Calculated properties

La0.5Bi0.5Ga0.75In0.25O3/AgTaO3 on LSAT(001) was studied in a dielectric-dependent hybrid + SOC (remark: this method failed a lab check: barrier for electrons), where its electron barrier from the first layer into the second equals -0.816 eV.
Within r2SCAN+rVV10 with HSE06 band edges, a RbNdSe₂(10-14)/CuGaTe₂(110) junction (remark: 4f levels left out) is found to have a valence offset (film less substrate) of -0.97 eV and a conduction offset (film less substrate) of 0.34 eV.
Zn0.4375Cd0.5625Se/In0.25Ga0.75As0.25P0.25Sb0.5 on InP(110) was studied in HSE06 + SOC (remark: this method failed a lab check: barrier for electrons), where its electron barrier from the first layer into the second equals 0.377 eV.
Within r2SCAN+rVV10, a NbSi₂(0001)/ZnTe(110) junction is found to have a shortest distance across of 2.41 Å and an interface dipole of -0.32 eV.
Within r2SCAN+rVV10 with HSE06 band edges, the In(101)/Tb₂O₂Te(101) interface (remark: this method failed a lab check: a barrier's change between two metals on one substrate; 4f levels left out) is found to have an electron barrier of 0.89 eV and a hole barrier of 0.87 eV.
Within r2SCAN with hybrid band edges, amorphous P0.9Y0.1O2.4 on GaN (remark: a learned potential made the glass; this method failed a lab check: barrier for electrons) is found to have an electron barrier of 4.831 eV.
Within r2SCAN+rVV10, a cubic TaN(100)/GdInO₃(10-10) junction (remark: this method failed a lab check: work of separation) is found to have a work of separation of 2.69 J/m².
InP(110) covered by TaB₂ was studied in r2SCAN with HSE06 band edges (remark: this method failed a lab check: a barrier's change between two contacts on one III–V crystal; this method failed a lab check: a barrier's change between two nitrides or other such compounds on Si or Ge), where its electron barrier equals 0.39 eV and its hole barrier equals 0.95 eV.
Within DFT (r2SCAN), AlSb(110) covered by W₅Si₃ is found to have an interface energy of 1.48 J/m².
Pd(111)/layered boron nitride-type BN(0001) was studied in r2SCAN+rVV10, where its spacing equals 2.92 Å.
Within r2SCAN with HSE06 band edges, ZnO(10-10) covered by YAg (remark: this method failed its lab check) is found to have an electron barrier of -0.12 eV and a hole barrier of 2.62 eV.
C2/m Pt3Si(10-1) on I41/amd Mg2NF(101) was studied in r2SCAN+rVV10 with HSE06 band edges (remark: this method failed a lab check: a barrier's change between two metals on one substrate), where its electron barrier equals 2.12 eV and its hole barrier equals 1.55 eV.